{"compound": "β-PbO2", "space_group": "P42/mnm", "system": "Rh substituting for Pb, 1 in 8", "method": "HSE06", "remark": "doubtful: it includes the strain energy of another functional's geometry", "substitution energy E_sub [eV]": 0.52}
{"compound": "Mn1 P3 Pt7 Sr2", "space_group": "F222, no. 22", "system": "B dopant on a P site (4-fold site), 1/6 substitution", "method": "r2SCAN", "substitution energy E_sub [eV]": 2.27}
{"compound": "K1 Rh1 Te2", "space_group": "P-3m1, no. 164", "system": "Co dopant on a Rh site, 1/9 substitution", "method": "r2SCAN", "substitution energy E_sub [eV]": 1.04}
{"compound": "Al3 As1 In1 P3", "space_group": "P1, no. 1", "system": "Sn dopant on an Al site (site 2 of 3), 1/12 substitution", "method": "MACE-MPA-0+D3(BJ) (machine-learned potential)", "substitution energy E_sub [eV]": 0.93}
{"compound": "Nb6Mo5Al", "space_group": "C2/m", "system": "Ti substituting for Nb (next to 2 Al, 6 Mo and 6 Nb), 1 in 12", "method": "r²SCAN+SOC", "remark": "doubtful: it includes the strain energy of another functional's geometry", "substitution energy E_sub [eV]": -0.11}
{"compound": "Rh3 Sn1", "space_group": "Pm-3m, no. 221", "system": "In dopant on a Sn site, 1/8 substitution", "method": "PBEsol", "substitution energy E_sub [eV]": 0.57}
{"compound": "Au2 Nb3", "space_group": "I4/mmm, no. 139", "system": "Ru dopant on a Nb site (next to 2 Au and 12 Nb), 1/15 substitution", "method": "PBEsol", "substitution energy E_sub [eV]": 0.23}
{"compound": "Ag1 Pt6 W1", "space_group": "P4/mmm, no. 123", "system": "Li dopant on an Ag site, 1/4 substitution", "method": "HSE06", "substitution energy E_sub [eV]": -1.57}
{"compound": "Cl6 Sn1 Sr1 Tl2", "space_group": "R3, no. 146", "system": "Br dopant on a Cl site (site 2 of 2), 1/18 substitution", "method": "SCAN+rVV10", "remark": "doubtful: it includes the strain energy of another functional's geometry", "substitution energy E_sub [eV]": 0.32}
{"compound": "C2 Pt1 Ti3", "space_group": "P63/mmc, no. 194", "system": "B dopant on a C site, 1/16 substitution", "method": "PBEsol", "substitution energy E_sub [eV]": 1.26}
{"compound": "Ca3Cu2Ni2As4", "space_group": "P-3m1", "system": "La substituting for Ca (next to 6 As and 6 Cu), 1 in 9", "method": "BEEF-vdW", "remark": "doubtful: it includes the strain energy of another functional's geometry", "substitution energy E_sub [eV]": -0.50}
{"compound": "CuAu-ordered CuInS2", "space_group": "P-4m2", "system": "As substituting for S, 1 in 16", "method": "r²SCAN+SOC", "remark": "doubtful: it includes the strain energy of another functional's geometry", "substitution energy E_sub [eV]": 1.44}
{"compound": "NiAs-type MgTe", "space_group": "P63/mmc", "system": "Y substituting for Mg, 1 in 18", "method": "HSE06", "remark": "doubtful: it includes the strain energy of another functional's geometry", "substitution energy E_sub [eV]": -0.74}
{"compound": "In1 P1 S1 Zn1", "space_group": "R3m, no. 160", "system": "Cd dopant on a Zn site, 1/7 substitution", "method": "LDA", "remark": "doubtful: it includes the strain energy of another functional's geometry", "substitution energy E_sub [eV]": 0.05}
{"compound": "Si3 W5", "space_group": "C2/c, no. 15", "system": "Ag dopant on a W site (15-fold site), 1/20 substitution", "method": "r2SCAN", "substitution energy E_sub [eV]": 1.97}
{"compound": "Ag5In", "space_group": "P-62m", "system": "Ga substituting for In, 1 in 6", "method": "PBEsol", "substitution energy E_sub [eV]": 0.14}
{"compound": "Ca2 Cu1 Ga4 Pt3", "space_group": "P-4m2, no. 115", "system": "Ag dopant on a Cu site, 1/4 substitution", "method": "SOGGA", "remark": "doubtful: it includes the strain energy of another functional's geometry", "substitution energy E_sub [eV]": -0.03}
{"compound": "2H-InAs", "system": "Se dopant on an In site, 1/18 substitution", "method": "AM05", "remark": "doubtful: it includes the strain energy of another functional's geometry", "substitution energy E_sub [eV]": 2.23}
{"compound": "Nb5 Si3", "space_group": "Fmmm, no. 69", "system": "Zn dopant on a Nb site (site 3 of 3), 1/20 substitution", "method": "MS-PBEl", "remark": "doubtful: it includes the strain energy of another functional's geometry", "substitution energy E_sub [eV]": 2.10}
{"compound": "K2TlGaF6", "space_group": "R-3", "system": "H substituting for F, 1 in 18", "method": "r2SCAN", "substitution energy E_sub [eV]": 4.42}
{"compound": "zircon-type LuVO4", "system": "Sc dopant on a Lu site, 1/8 substitution", "method": "PBEsol", "substitution energy E_sub [eV]": 0.63}
{"compound": "Ca9Sn3O2", "space_group": "P-3m1", "system": "Cd substituting for Ca (14-fold site), 1 in 18", "method": "r2SCAN", "substitution energy E_sub [eV]": 1.99}
{"compound": "BaTl2S2", "space_group": "R-3m", "system": "Cd substituting for Tl, 1 in 14", "method": "r²SCAN+rVV10", "substitution energy E_sub [eV]": 0.71}
{"compound": "Al2 Ga5 P4 Sb3", "space_group": "Cm, no. 8", "system": "S dopant on a Sb site (site 2 of 3), 1/9 substitution", "method": "LDA", "remark": "doubtful: it includes the strain energy of another functional's geometry", "substitution energy E_sub [eV]": -0.79}